| Formula | System | Method | Remark | Result |
|---|---|---|---|---|
| an isolated pair of neutral B and Si atoms | lowest electronic state found, spin-unrestricted | scalar-relativistic r2SCAN | - | ⟨S²⟩ at 0.7 Å 0.76; ⟨S²⟩ at 0.8 Å 0.76; ⟨S²⟩ at 0.9 Å 0.76; ⟨S²⟩ at 1 Å 0.76; ⟨S²⟩ at 1.1 Å 0.76; ⟨S²⟩ at 1.2 Å 0.95 |
| acetic acid adsorbed on bare TiN(100) | coverage 0.86 per nm², intact | r2SCAN+rVV10 | this method missed its lab check | E_ads (negative for stable adsorption) -1.21 eV |
| gas-phase ion-pair formation e⁻ + SnH2(iPr) → SnH2⁻ + iPr⁺ + e⁻ | - | PBE0-D3(BJ)//ωB97X-D3(BJ) | not checked against measurements | thermochemical threshold Eth(0 K) 7.53 eV |
| fcc Rh(111) / one sheet of graphene / fcc Rh(111) junction | listed from the bottom up, matched at 13:16:13 surface cells, strained by up to 0.8%, each crystal's close-packed rows turned from the last one's by 14° then 14°, the two leads aligned, taking the sheet's zigzag rows | vdW-DF-cx | the same calculation in r2SCAN missed its lab check; an idealized interface; a layer is distorted or partly rebuilt | work of adhesion (between the graphene and the upper Rh) 1.49 J/m² |
| aqueous conversion of [MoO2(H3SiO4)2(OH)]⁻ (trigonal bipyramidal, singlet, ligand bound by 2 O, protonated at O ×6) to [MoO2(H2SiO4)(H3SiO4)(H2O)]⁻ (octahedral, singlet, ligand bound by 3 O, protonated at O ×5) | balanced by liquid water; ligand, in any protonation state: silicate | LC-ωPBE-D3(BJ)/SMD//B3LYP-D4 with no outer waters | not checked against measurements | standard Gibbs free energy change at 25 °C 1.0 kJ/mol |
| bare Ru(0001) slab | reaction Ru(EtCp)2 → C14H17Ru* + H* (by C-H scission; Ru(EtCp)2 = bis(ethylcyclopentadienyl)ruthenium) at a full inhibitor layer of 3-hexyne (bound by hexyne → C6H9* + ½ H2; 3.2 per nm²), 1.57 nm² of surface per supercell | r2SCAN+rVV10 | an unconfirmed saddle | Bader partial charge on the reacting C atom in the transition-state structure -0.19 e; Bader partial charge on the reacting H atom in the transition-state structure -0.03 e |
| AlMe2Cl adsorbed on hydroxylated wurtzite ZnO(0001), with 5.6 bridging OH per nm² | coverage 0.92 per nm², intact | HSE06-D3//r2SCAN+rVV10 | not checked against measurements; the slab has an unscreened polarization field; counts from the monomer, though the vapour can be largely dimers; at best metastable, as a reacted form is lower in r2SCAN+rVV10; a bond of the surface opens | E_ads (negative for stable adsorption) -3.32 eV |
| one additional N atom incorporated in an amorphous Ta36Si14N50 matrix | in one cell, at the most stable site, with nearby atoms Si 1.74, Si 1.79, Ta 2.16, Ta 2.18 Å away, without zero-point energy | RPBE on rescaled r2SCAN geometries | not checked against measurements; a cell of the glass isn't fully settled; a learned potential made the glass | solution energy per atom at the most stable site relative to N2 gas -1.20 eV |